r2SCAN meta-GGA predicts that Ga2MoWO8F2 (P-4m2) (remark: doubtful: the cell and its end members may not have kept one structure) has an energy of mixing from GaMoO4F and GaWO4F in the P4/nmm structure of 0.045 meV/atom.